Calculated properties

Formula; Space group; System; Functional; Remark; Result
tetragonal ZrSn3O8; I-42m, no. 121; -; PBE; doubtful; "mean NN distance 2.041 Å; unit-cell edge length a 5.106 Å"
monoclinic BiSbSeTe2; P2/m, no. 10; 2D sheet, 1L; r²SCAN+D3(BJ); -; "mean NN distance 2.995 Å; z_max − z_min of the atomic positions 7.188 Å; unit-cell edge length a 4.234 Å; lattice constant b 7.350 Å"
HfO2; -; thin film exposing the (100) face, thickness ~8 Å, S replacing the outermost O atoms; PBEsol; -; "mean NN distance 2.107 Å; z_max − z_min of the atomic positions 8.269 Å; nearest-neighbor distance between a substituted site and the rest of the film 2.399 Å"
BeZnO2; P3m1; (11-20) surface, 5.9 Å film; PBE; -; "mean NN distance 1.650 Å; distance between the top and bottom atomic planes of the slab 4.873 Å; smallest interatomic separation 1.545 Å"
monoclinic Ba3Cd2As4 (0 1 0) surface; C2/m, no. 12; 7.0 Å thick film; PBE; -; "mean NN distance 2.809 Å; distance between the top and bottom atomic planes of the slab 5.081 Å; smallest interatomic separation 2.351 Å"
monoclinic CaC2-II (0 1 0) surface; -; 8.2 Å thick film; r²SCAN; -; "mean NN distance 1.670 Å; distance between the top and bottom atomic planes of the slab 7.032 Å; smallest interatomic separation 1.252 Å"
orthorhombic RhTe2 (1 0 0) surface; Pnnm, no. 58; 5.4 Å thick film; PBEsol; -; "mean NN distance 2.553 Å; distance between the top and bottom atomic planes of the slab 4.864 Å; smallest interatomic separation 2.544 Å"
monoclinic W3S4Se2; Cm, no. 8; 2D sheet, 1L; PBE+D3(BJ); -; "mean NN distance 2.436 Å; z_max − z_min of the atomic positions 3.308 Å; unit-cell edge length a 5.538 Å"
orthorhombic HfZrO4 (1 0 0) surface; Pmmn, no. 59; 5.4 Å thick film; PBEsol; -; "mean NN distance 2.064 Å; distance between the top and bottom atomic planes of the slab 3.803 Å; smallest interatomic separation 2.015 Å"
tetragonal SnSi4C3Ge2 (1 0 0) surface; I-4m2, no. 119; 5.2 Å thick film; PBEsol; -; "mean NN distance 1.982 Å; distance between the top and bottom atomic planes of the slab 4.710 Å; smallest interatomic separation 1.398 Å"
rhombohedral Hg3Zn2SeTe4 (11-20) surface; R3m, no. 160; 8.8 Å thick film; PBEsol; -; "mean NN distance 2.620 Å; distance between the top and bottom atomic planes of the slab 7.554 Å; smallest interatomic separation 2.413 Å"
alpha-NiS; P63/mmc; (11-20) surface, 3.4 Å film; PBEsol; -; "mean NN distance 2.202 Å; distance between the top and bottom atomic planes of the slab 2.062 Å; smallest interatomic separation 2.202 Å"